First-principles data

We ran r²SCAN+rVV10 on one Fe atom on free-standing monolayer 1H-MoSe2 with a vacancy of one Mo and all its six Se neighbours (at the transition state for passing through) and found that its sheet deformation energy is 1.27 eV.

We ran r²SCAN+rVV10 on one Sc atom on a free-standing trigonal-prismatic (1H) MoSe$_{2}$ monolayer lacking one Se atom in the upper face and the Se atom directly beneath it (at the saddle point for penetration through the sheet) and found that its sheet deformation energy is 3.48 eV.

We ran r²SCAN+rVV10 on lone cesium atom on a free-standing one-layer 1H-WS$_{2}$ membrane with a top-side S vacancy dimer (at the saddle point for penetration through the sheet) and found that its sheet deformation energy is 9.32 eV.